Relaxed structures from a DFT study of these cases:
- In on Si's site with added H near the interface of pseudomorphic Si0.75Ge0.25 on Si(001)
- In on Si's site near the interface of pseudomorphic Si0.75Ge0.25 on Si(001)

They can include metastable forms and reference structures, such as a clean host or a free molecule. Learned potentials proposed many of the starting structures, and made any amorphous part.

A periodic cell (Ge30InSi209, charge -1), relaxed in r2SCAN:
240
Lattice="12.174 0 0 0 12.174 0 0 0 32.9198" pbc="T T T"
Si 7.918 0.599 0.694
Si 11.566 1.854 0.701
Si 3.039 3.032 0.717
Si 6.682 4.287 0.696
Ge 10.346 5.476 0.72
Si 1.831 6.685 0.714
Si 5.472 7.926 0.715
Ge 9.124 9.135 0.719
Ge 0.631 10.308 0.696
Si 4.272 11.565 0.721
Ge 0.017 0.025 2.092
Si 3.662 1.216 2.086
Ge 7.312 2.444 2.088
Si 10.97 3.634 2.11
Si 2.409 4.851 2.066
Si 6.108 6.108 2.062
Si 9.754 7.31 2.124
Si 1.233 8.48 2.113
Si 4.861 9.739 2.093
Si 8.477 10.979 2.092
Ge 4.251 5.496 3.442
Si 7.914 6.711 3.441
Si 1.867 0.61 3.471
Si 5.472 1.798 3.465
Si 9.164 3.031 3.48
Si 0.605 4.276 3.463
Si 11.583 7.896 3.479
Si 3.043 9.136 3.47
Si 6.675 10.354 3.465
Ge 10.31 11.569 3.5
Si 6.091 0.004 4.842
Si 3.615 7.318 4.843
Si 7.299 8.518 4.794
Si 10.976 9.71 4.832
Si 2.468 10.974 4.828
Si 9.723 1.245 4.894
Ge 1.213 2.435 4.87
Ge 4.872 3.627 4.879
Ge 8.535 4.88 4.856
Si 0.007 6.078 4.858
Si 7.891 0.641 6.224
Si 1.825 6.684 6.226
Ge 5.482 7.885 6.204
Ge 9.138 9.082 6.205
Ge 0.622 10.367 6.225
Si 4.264 11.614 6.202
Si 11.537 1.827 6.268
Si 3.033 3.05 6.283
Si 6.71 4.254 6.263
Si 10.385 5.467 6.252
Si -0.001 0.029 7.639
Si 3.658 1.225 7.618
Si 7.306 2.44 7.619
Si 10.962 3.652 7.636
Si 2.431 4.878 7.622
Si 6.084 6.056 7.622
Si 9.726 7.251 7.619
Si 1.21 8.499 7.584
Ge 4.882 9.784 7.598
Ge 8.541 10.977 7.614
Si 1.832 0.632 8.984
Si 5.479 1.854 8.976
Si 9.131 3.03 8.991
Si 0.615 4.268 9
Si 4.264 5.449 8.982
Si 7.908 6.65 8.973
Ge 11.557 7.916 9.003
Ge 3.007 9.145 8.999
Si 6.711 10.352 8.995
Si 10.377 11.576 9.022
Si 8.495 4.843 10.348
Ge 6.114 0.022 10.367
Si 9.733 1.214 10.364
Si 1.253 2.453 10.356
Si 4.87 3.65 10.371
Si 0.027 6.077 10.384
Ge 3.659 7.269 10.404
Ge 7.316 8.505 10.373
Si 10.953 9.762 10.409
Si 2.373 10.989 10.366
Ge 11.59 1.799 11.743
Si 3.048 3.066 11.746
Si 6.696 4.252 11.738
Ge 10.323 5.507 11.735
Ge 4.214 11.586 11.748
Si 7.949 0.619 11.774
Si 1.81 6.676 11.79
Si 5.499 7.875 11.786
Si 9.138 9.159 11.777
Si 0.607 10.345 11.766
Si 3.617 1.255 13.13
Si 7.316 2.441 13.108
Si 2.446 4.866 13.146
Si 6.107 6.058 13.137
Si 9.699 7.336 13.139
Si 1.237 8.527 13.122
Si 8.529 10.971 13.149
Ge 10.957 3.658 13.176
Ge 4.866 9.719 13.162
Si 0.009 12.137 13.16
Si 1.836 0.595 14.495
Ge 5.476 1.831 14.521
Si 9.083 3.052 14.514
Si 0.645 4.266 14.526
Si 4.281 5.472 14.502
Si 7.904 6.7 14.52
Ge 11.554 7.945 14.508
Si 3.019 9.109 14.545
Si 6.712 10.366 14.524
Si 10.355 11.55 14.519
Ge 9.721 1.219 15.908
Ge 1.225 2.42 15.916
Si 4.866 3.681 15.915
Si 8.501 4.86 15.876
Ge 0.012 6.078 15.936
Si 3.675 7.28 15.875
Si 7.293 8.539 15.871
Si 10.948 9.766 15.927
Si 2.44 10.971 15.87
Si 6.087 12.154 15.917
Si 9.098 9.13 17.244
Si 0.636 10.377 17.242
Si 7.884 0.593 17.304
Si 11.556 1.829 17.32
Si 3.069 3.056 17.3
Si 6.689 4.276 17.272
Si 10.292 5.448 17.261
Si 1.892 6.703 17.273
Si 5.482 7.919 17.256
Si 4.256 11.555 17.265
Si 1.346 8.573 18.547
Si 3.662 1.21 18.639
Si 7.293 2.444 18.64
Si 6.046 6.087 18.643
Si 9.614 7.267 18.55
Si 4.905 9.747 18.64
Si 10.938 3.661 18.66
Si 2.415 4.867 18.66
Si 8.54 10.95 18.651
Si 0.006 12.165 18.653
Si 1.842 0.582 20.006
Si 5.477 1.826 20.009
Si 9.106 3.07 20.014
Si 0.605 4.22 20.028
Si 4.237 5.468 20.011
Si 7.865 6.702 19.986
In 11.569 7.913 19.999
Si 3.089 9.135 19.987
Si 6.718 10.357 20.006
Si 10.343 11.604 20.026
Si 6.089 0.001 21.37
Si 9.723 1.252 21.366
Si 1.226 2.397 21.363
Si 4.867 3.65 21.373
Si 8.514 4.899 21.366
Si 3.643 7.3 21.368
Si 7.306 8.529 21.37
Si 2.438 10.934 21.367
Si 0.038 5.966 21.463
Si 10.915 9.859 21.461
Si 7.911 0.61 22.736
Si 11.562 1.825 22.734
Si 3.04 3.041 22.733
Si 6.697 4.265 22.73
Si 5.475 7.913 22.725
Si 4.257 11.563 22.728
Si 10.345 5.449 22.758
Si 1.842 6.667 22.761
Si 9.11 9.16 22.761
Si 0.605 10.379 22.758
Si 0.012 0.02 24.119
Si 3.651 1.216 24.094
Si 7.303 2.436 24.095
Si 10.94 3.634 24.118
Si 2.46 4.862 24.12
Si 6.087 6.089 24.093
Si 9.742 7.307 24.085
Si 1.21 8.52 24.085
Si 4.865 9.738 24.092
Si 8.493 10.964 24.123
Si 7.919 6.695 25.449
Si 3.035 9.131 25.447
Si 1.83 0.63 25.474
Si 5.476 1.825 25.455
Si 9.123 3.023 25.475
Si 0.609 4.261 25.456
Si 4.279 5.469 25.473
Si 11.563 7.913 25.453
Si 6.674 10.355 25.474
Si 10.345 11.567 25.459
Si 6.072 0.004 26.829
Si 9.733 1.206 26.836
Si 1.223 2.451 26.833
Si 4.882 3.646 26.828
Si 8.52 4.865 26.816
Si -0.001 6.088 26.816
Si 3.652 7.307 26.81
Si 7.304 8.519 26.814
Si 10.955 9.739 26.815
Si 2.433 10.96 26.814
Si 7.903 0.601 28.188
Si 11.567 1.829 28.184
Si 3.051 3.053 28.188
Si 6.702 4.254 28.187
Si 10.347 5.474 28.175
Si 1.828 6.7 28.173
Si 5.478 7.91 28.171
Si 9.129 9.13 28.176
Si 0.609 10.35 28.173
Si 4.249 11.569 28.187
Si 0.006 0.001 29.537
Si 3.649 1.224 29.548
Si 7.304 2.429 29.549
Si 10.957 3.654 29.547
Si 2.44 4.88 29.54
Si 6.08 6.084 29.536
Si 9.735 7.3 29.531
Si 1.222 8.526 29.534
Si 4.873 9.735 29.531
Si 8.519 10.952 29.544
Si 1.826 0.61 30.906
Si 5.475 1.827 30.912
Si 9.129 3.039 30.904
Si 0.618 4.266 30.899
Si 4.259 5.483 30.909
Si 7.904 6.696 30.89
Si 11.565 7.908 30.883
Si 3.054 9.125 30.895
Si 6.691 10.346 30.899
Si 10.352 11.571 30.893
Si 8.497 4.867 32.246
Si 10.956 9.735 32.227
Si 2.475 10.96 32.248
Si 9.746 1.217 32.268
Si 1.22 2.439 32.263
Si 4.859 3.654 32.272
Si 0.021 6.098 32.252
Si 3.652 7.307 32.275
Si 7.277 8.513 32.251
Si 6.089 12.17 32.267

A periodic cell (Ge30InSi209, net moment 1 μB), relaxed in r2SCAN:
240
Lattice="12.174 0 0 0 12.174 0 0 0 32.9198" pbc="T T T"
Si 7.915 0.598 0.695
Si 11.564 1.853 0.702
Si 3.038 3.032 0.718
Si 6.68 4.286 0.697
Ge 10.344 5.475 0.72
Si 1.829 6.684 0.715
Si 5.469 7.923 0.714
Ge 9.121 9.133 0.72
Ge 0.628 10.307 0.698
Si 4.269 11.564 0.722
Ge 0.014 0.025 2.093
Si 3.66 1.216 2.086
Ge 7.31 2.444 2.088
Si 10.968 3.634 2.111
Si 2.407 4.851 2.067
Si 6.106 6.108 2.062
Si 9.751 7.31 2.124
Si 1.231 8.48 2.113
Si 4.858 9.738 2.093
Si 8.474 10.978 2.092
Ge 4.25 5.497 3.443
Si 7.913 6.712 3.442
Si 1.866 0.61 3.471
Si 5.471 1.799 3.465
Si 9.163 3.032 3.48
Si 0.604 4.276 3.464
Si 11.582 7.896 3.479
Si 3.041 9.136 3.47
Si 6.673 10.354 3.465
Ge 10.309 11.569 3.5
Si 6.09 0.005 4.842
Si 3.614 7.321 4.844
Si 7.298 8.52 4.794
Si 10.975 9.712 4.831
Si 2.468 10.975 4.828
Si 9.722 1.246 4.893
Ge 1.212 2.436 4.869
Ge 4.871 3.629 4.878
Ge 8.534 4.881 4.855
Si 0.007 6.08 4.858
Si 7.891 0.643 6.223
Si 1.825 6.686 6.226
Ge 5.483 7.888 6.204
Ge 9.139 9.084 6.204
Ge 0.622 10.37 6.224
Si 4.264 11.617 6.202
Si 11.538 1.828 6.268
Si 3.033 3.052 6.283
Si 6.71 4.256 6.262
Si 10.385 5.468 6.251
Si 0 0.032 7.639
Si 3.659 1.228 7.618
Si 7.307 2.444 7.618
Si 10.963 3.654 7.634
Si 2.432 4.881 7.622
Si 6.085 6.059 7.621
Si 9.726 7.254 7.618
Si 1.211 8.503 7.584
Ge 4.883 9.789 7.599
Ge 8.542 10.981 7.613
Si 1.834 0.636 8.984
Si 5.481 1.858 8.976
Si 9.134 3.034 8.99
Si 0.618 4.271 8.998
Si 4.268 5.452 8.981
Si 7.91 6.653 8.972
Ge 11.559 7.919 9.001
Ge 3.009 9.148 8.998
Si 6.714 10.357 8.996
Si 10.38 11.579 9.021
Si 8.498 4.847 10.345
Ge 6.118 0.03 10.368
Si 9.736 1.219 10.363
Si 1.256 2.459 10.354
Si 4.874 3.655 10.37
Si 0.03 6.081 10.381
Ge 3.662 7.273 10.402
Ge 7.319 8.509 10.37
Si 10.955 9.766 10.408
Si 2.375 10.994 10.366
Ge 11.595 1.803 11.74
Si 3.053 3.07 11.744
Si 6.702 4.256 11.737
Ge 10.328 5.512 11.732
Ge 4.218 11.589 11.746
Si 7.954 0.627 11.776
Si 1.814 6.68 11.788
Si 5.504 7.878 11.784
Si 9.14 9.163 11.774
Si 0.61 10.349 11.764
Si 3.62 1.261 13.127
Si 7.322 2.452 13.114
Si 2.452 4.872 13.143
Si 6.112 6.062 13.135
Si 9.703 7.341 13.134
Si 1.241 8.531 13.119
Si 8.531 10.976 13.146
Ge 10.961 3.665 13.173
Ge 4.869 9.723 13.158
Si 0.012 12.144 13.158
Si 1.841 0.6 14.491
Ge 5.481 1.836 14.518
Si 9.096 3.062 14.522
Si 0.652 4.268 14.523
Si 4.29 5.474 14.499
Si 7.913 6.706 14.519
Ge 11.559 7.949 14.504
Si 3.024 9.112 14.541
Si 6.715 10.371 14.522
Si 10.357 11.556 14.514
Ge 9.724 1.224 15.908
Ge 1.23 2.426 15.915
Si 4.872 3.685 15.914
Si 8.508 4.877 15.886
Ge 0.02 6.084 15.929
Si 3.682 7.284 15.868
Si 7.291 8.542 15.866
Si 10.951 9.773 15.92
Si 2.444 10.975 15.865
Si 6.087 12.159 15.913
Si 9.1 9.143 17.239
Si 0.639 10.382 17.235
Si 7.883 0.599 17.298
Si 11.561 1.831 17.317
Si 3.077 3.057 17.299
Si 6.698 4.278 17.275
Si 10.316 5.457 17.275
Si 1.905 6.7 17.267
Si 5.488 7.921 17.255
Si 4.258 11.557 17.262
Si 9.595 7.284 18.547
Si 1.344 8.574 18.534
Si 3.664 1.212 18.639
Si 7.294 2.446 18.642
Si 6.049 6.09 18.64
Si 4.901 9.748 18.636
Si 8.53 10.958 18.647
Si 10.943 3.662 18.666
Si 2.423 4.87 18.659
Si 0.008 12.168 18.652
Si 1.843 0.583 20.003
Si 5.479 1.825 20.009
Si 9.109 3.065 20.014
Si 0.614 4.219 20.029
Si 4.245 5.468 20.014
Si 7.868 6.7 19.998
In 11.587 7.907 20.001
Si 3.089 9.13 19.987
Si 6.713 10.355 20.006
Si 10.341 11.603 20.016
Si 6.085 0 21.37
Si 9.721 1.25 21.369
Si 1.228 2.397 21.367
Si 4.868 3.648 21.375
Si 8.515 4.892 21.371
Si 3.64 7.297 21.369
Si 7.294 8.53 21.374
Si 2.435 10.933 21.362
Si 0.036 5.964 21.47
Si 10.888 9.863 21.461
Si 7.908 0.604 22.736
Si 11.563 1.819 22.732
Si 3.043 3.036 22.735
Si 6.697 4.261 22.733
Si 5.47 7.908 22.731
Si 0.607 10.358 22.747
Si 4.256 11.558 22.728
Si 10.345 5.441 22.765
Si 1.847 6.661 22.767
Si 9.1 9.15 22.768
Si 0.001 0.007 24.111
Si 3.648 1.211 24.095
Si 7.3 2.432 24.098
Si 10.939 3.627 24.123
Si 2.46 4.855 24.124
Si 6.085 6.085 24.097
Si 9.738 7.301 24.092
Si 1.206 8.512 24.089
Si 4.859 9.735 24.094
Si 8.486 10.963 24.127
Si 1.826 0.617 25.467
Si 5.474 1.819 25.456
Si 9.121 3.016 25.476
Si 0.608 4.255 25.459
Si 4.278 5.464 25.476
Si 7.916 6.689 25.454
Si 11.561 7.907 25.457
Si 3.033 9.126 25.451
Si 6.669 10.348 25.477
Si 10.342 11.558 25.46
Si 6.068 0 26.831
Si 9.73 1.2 26.837
Si 1.216 2.44 26.829
Si 4.878 3.641 26.83
Si 8.517 4.86 26.819
Si 12.171 6.083 26.819
Si 3.649 7.302 26.813
Si 7.299 8.514 26.817
Si 10.951 9.733 26.819
Si 2.428 10.955 26.816
Si 7.901 0.595 28.189
Si 11.564 1.823 28.185
Si 3.047 3.044 28.185
Si 6.699 4.249 28.188
Si 10.344 5.469 28.177
Si 1.826 6.695 28.175
Si 5.475 7.905 28.174
Si 9.126 9.126 28.179
Si 0.606 10.345 28.176
Si 4.246 11.565 28.188
Si 3.645 1.22 29.549
Si 7.301 2.425 29.549
Si 10.954 3.65 29.547
Si 2.436 4.874 29.539
Si 6.077 6.08 29.537
Si 9.731 7.296 29.533
Si 1.218 8.522 29.536
Si 4.869 9.732 29.532
Si 8.515 10.949 29.546
Si 0.002 12.171 29.539
Si 1.823 0.607 30.907
Si 5.473 1.824 30.912
Si 9.127 3.035 30.905
Si 0.615 4.262 30.899
Si 4.256 5.478 30.908
Si 7.902 6.693 30.892
Si 11.562 7.905 30.884
Si 3.051 9.122 30.897
Si 6.688 10.343 30.901
Si 10.349 11.569 30.895
Si 8.495 4.865 32.246
Si 10.952 9.732 32.228
Si 2.471 10.958 32.249
Si 9.743 1.215 32.269
Si 1.217 2.437 32.264
Si 4.856 3.652 32.272
Si 0.017 6.096 32.252
Si 3.649 7.303 32.274
Si 7.274 8.511 32.252
Si 6.085 12.168 32.267

A periodic cell (Ge30InSi209, charge +1), relaxed in r2SCAN:
240
Lattice="12.174 0 0 0 12.174 0 0 0 32.9198" pbc="T T T"
Si 7.915 0.598 0.693
Si 11.564 1.853 0.7
Si 3.038 3.031 0.717
Si 6.68 4.285 0.695
Ge 10.344 5.474 0.719
Si 1.829 6.683 0.713
Si 5.468 7.922 0.712
Ge 9.121 9.133 0.718
Ge 0.628 10.307 0.696
Si 4.269 11.563 0.721
Ge 0.012 0.026 2.092
Si 3.658 1.216 2.084
Ge 7.308 2.445 2.086
Si 10.967 3.635 2.109
Si 2.406 4.852 2.066
Si 6.104 6.109 2.061
Si 9.749 7.311 2.122
Si 1.229 8.481 2.111
Si 4.856 9.739 2.091
Si 8.472 10.979 2.09
Ge 4.25 5.499 3.442
Si 7.913 6.713 3.441
Si 1.866 0.611 3.47
Si 5.471 1.8 3.464
Si 9.163 3.033 3.478
Si 0.604 4.277 3.463
Si 11.582 7.897 3.477
Si 3.041 9.137 3.468
Si 6.672 10.355 3.462
Ge 10.309 11.569 3.498
Si 6.088 0.007 4.84
Si 3.611 7.324 4.843
Si 7.296 8.524 4.793
Si 10.973 9.714 4.829
Si 2.465 10.977 4.826
Si 9.72 1.248 4.891
Ge 1.21 2.438 4.867
Ge 4.869 3.631 4.877
Ge 8.532 4.883 4.854
Si 0.005 6.083 4.857
Si 7.891 0.646 6.221
Si 10.385 5.471 6.25
Si 1.824 6.689 6.226
Ge 5.483 7.89 6.203
Ge 9.138 9.087 6.202
Ge 0.621 10.372 6.222
Si 4.263 11.619 6.201
Si 11.538 1.831 6.265
Si 3.033 3.054 6.282
Si 6.71 4.259 6.26
Si 12.172 0.036 7.637
Si 3.657 1.232 7.617
Si 7.306 2.448 7.616
Si 10.961 3.658 7.632
Si 2.429 4.885 7.62
Si 6.082 6.063 7.62
Si 9.723 7.258 7.615
Si 1.208 8.507 7.582
Ge 4.881 9.793 7.598
Ge 8.54 10.985 7.612
Si 1.834 0.638 8.982
Si 5.481 1.861 8.974
Si 9.134 3.037 8.988
Si 0.617 4.274 8.996
Si 4.267 5.455 8.98
Si 7.91 6.656 8.97
Ge 11.558 7.923 8.999
Ge 3.009 9.152 8.997
Si 6.715 10.361 8.995
Si 10.38 11.582 9.02
Si 8.496 4.852 10.343
Ge 6.117 0.037 10.368
Si 9.733 1.224 10.362
Si 1.254 2.464 10.353
Si 4.873 3.66 10.369
Si 0.027 6.086 10.379
Ge 3.659 7.278 10.4
Ge 7.316 8.513 10.368
Si 10.952 9.771 10.406
Si 2.373 10.999 10.364
Ge 11.595 1.806 11.738
Si 3.054 3.073 11.742
Si 6.704 4.26 11.736
Ge 10.328 5.516 11.73
Ge 4.219 11.592 11.745
Si 7.955 0.632 11.776
Si 1.814 6.683 11.785
Si 5.504 7.881 11.781
Si 9.139 9.167 11.771
Si 0.609 10.352 11.762
Si 3.619 1.267 13.126
Si 7.322 2.46 13.116
Si 2.451 4.877 13.141
Si 6.11 6.067 13.133
Si 9.7 7.346 13.132
Si 1.239 8.536 13.116
Si 8.529 10.981 13.145
Ge 10.96 3.671 13.171
Ge 4.866 9.726 13.155
Si 0.01 12.149 13.156
Si 1.842 0.602 14.489
Ge 5.481 1.839 14.516
Si 9.101 3.069 14.525
Si 0.655 4.269 14.52
Si 4.291 5.477 14.498
Si 7.915 6.71 14.518
Ge 11.559 7.953 14.501
Si 3.024 9.115 14.538
Si 6.714 10.374 14.519
Si 10.357 11.559 14.511
Ge 9.723 1.228 15.908
Ge 1.23 2.431 15.915
Si 4.871 3.69 15.913
Si 8.508 4.887 15.891
Ge 0.019 6.09 15.926
Si 3.68 7.289 15.866
Si 7.287 8.547 15.863
Si 10.949 9.778 15.917
Si 2.443 10.98 15.862
Si 6.084 12.163 15.911
Si 9.1 9.148 17.235
Si 0.639 10.384 17.23
Si 7.882 0.602 17.295
Si 11.562 1.832 17.315
Si 3.079 3.058 17.298
Si 6.7 4.28 17.274
Si 10.326 5.464 17.281
Si 1.908 6.7 17.265
Si 5.489 7.923 17.253
Si 4.258 11.559 17.259
Si 9.586 7.294 18.549
Si 1.339 8.578 18.531
Si 3.664 1.214 18.638
Si 7.293 2.449 18.641
Si 6.046 6.093 18.637
Si 4.899 9.75 18.633
Si 8.524 10.963 18.645
Si 0.008 12.171 18.65
Si 10.943 3.664 18.668
Si 2.423 4.872 18.659
Si 1.845 0.583 20.001
Si 5.48 1.824 20.008
Si 9.11 3.063 20.012
Si 0.618 4.218 20.027
Si 4.248 5.467 20.014
Si 7.869 6.698 20
In 11.593 7.9 20.001
Si 3.09 9.128 19.984
Si 6.713 10.354 20.004
Si 10.341 11.603 20.01
Si 6.083 0 21.369
Si 9.719 1.25 21.371
Si 1.229 2.397 21.367
Si 4.868 3.648 21.375
Si 8.514 4.891 21.372
Si 3.637 7.297 21.367
Si 7.287 8.53 21.374
Si 2.434 10.932 21.358
Si 0.033 5.963 21.473
Si 10.877 9.867 21.459
Si 7.908 0.601 22.734
Si 11.565 1.816 22.729
Si 3.045 3.032 22.735
Si 6.698 4.258 22.733
Si 5.469 7.905 22.732
Si 0.61 10.346 22.738
Si 4.256 11.554 22.726
Si 10.345 5.436 22.766
Si 1.851 6.656 22.767
Si 9.098 9.143 22.767
Si 12.17 0.001 24.105
Si 3.648 1.208 24.093
Si 7.299 2.43 24.097
Si 10.938 3.623 24.123
Si 2.46 4.851 24.124
Si 6.084 6.083 24.096
Si 9.737 7.298 24.093
Si 1.205 8.507 24.089
Si 4.856 9.733 24.093
Si 8.484 10.963 24.126
Si 1.827 0.608 25.462
Si 5.475 1.815 25.455
Si 9.122 3.011 25.475
Si 0.61 4.251 25.458
Si 4.28 5.461 25.476
Si 7.916 6.686 25.454
Si 11.562 7.903 25.457
Si 3.034 9.122 25.451
Si 6.67 10.343 25.475
Si 10.342 11.552 25.459
Si 9.729 1.197 26.836
Si 1.214 2.434 26.825
Si 4.877 3.638 26.829
Si 8.517 4.857 26.818
Si 12.17 6.08 26.818
Si 3.648 7.299 26.813
Si 7.298 8.512 26.817
Si 10.95 9.73 26.819
Si 2.426 10.952 26.815
Si 6.067 12.171 26.83
Si 7.902 0.591 28.188
Si 11.565 1.819 28.183
Si 3.046 3.038 28.181
Si 6.7 4.246 28.187
Si 10.346 5.465 28.176
Si 1.826 6.691 28.174
Si 5.476 7.902 28.173
Si 9.127 9.122 28.178
Si 0.606 10.341 28.176
Si 4.247 11.561 28.187
Si 3.643 1.217 29.547
Si 7.3 2.423 29.548
Si 10.953 3.647 29.546
Si 2.434 4.87 29.536
Si 6.076 6.078 29.536
Si 9.73 7.294 29.532
Si 1.217 8.52 29.535
Si 4.867 9.73 29.531
Si 8.514 10.947 29.545
Si 0.001 12.169 29.538
Si 1.823 0.605 30.906
Si 5.473 1.822 30.91
Si 9.127 3.033 30.903
Si 0.615 4.26 30.897
Si 4.255 5.475 30.905
Si 7.902 6.691 30.89
Si 11.563 7.903 30.884
Si 3.051 9.12 30.896
Si 6.688 10.341 30.899
Si 10.35 11.567 30.894
Si 8.493 4.864 32.245
Si 7.272 8.51 32.25
Si 10.95 9.732 32.228
Si 2.47 10.957 32.248
Si 9.742 1.214 32.268
Si 1.216 2.437 32.263
Si 4.854 3.652 32.27
Si 0.016 6.094 32.251
Si 3.647 7.301 32.272
Si 6.083 12.168 32.266
